Simulation summary

compound & method & remark & result \\
\hline
the gas-phase reaction Ru(PF3)4 → Ru(PF3)3 + PF3 & a collision-limit estimate on ωB97M(2)//PBE0-D3(BJ) & not checked against measurements; a ground state's spin is unsure & log10(k∞,max/s⁻¹) at 200 °C -1.3; log10(k∞,max/s⁻¹) at 300 °C 2.3 \\
the gas-phase reaction CaMe2 → CaMe + Me & a collision-limit estimate on ωB97M-V//PBE0-D3(BJ) & not checked against measurements & log10(k∞,max/s⁻¹) at 200 °C -8.6; log10(k∞,max/s⁻¹) at 300 °C -4.3; log10(k∞,max/s⁻¹) at 400 °C -1.3 \\
gas-phase reaction Ru(C2H4)(CO)4 → Ru(CO)4 + C2H4 & a collision-limit estimate on r2SCAN-D4//PBE0-D3(BJ) & not checked against measurements & log10(k∞,max/s⁻¹) at 200 °C 5.2; log10(k∞,max/s⁻¹) at 300 °C 7.6; log10(k∞,max/s⁻¹) at 400 °C 9.2 \\
gas-phase reaction WOF4(AsH3) → WOF4 + AsH3 & a collision-limit estimate on r2SCAN-D4//PBE0-D3(BJ) & not checked against measurements; at the collision or kT/h limit & log10(k∞,max/s⁻¹) at 200 °C 13.0 \\
the gas-phase reaction Fe(C5Me5)2 → Fe(C5Me5) + C5Me5 & a collision-limit estimate on r2SCAN-D4//PBE0-D3(BJ) & not checked against measurements; the functionals disagree widely & log10(k∞,max/s⁻¹) at 200 °C -26.4; log10(k∞,max/s⁻¹) at 300 °C -17.7; log10(k∞,max/s⁻¹) at 400 °C -11.7 \\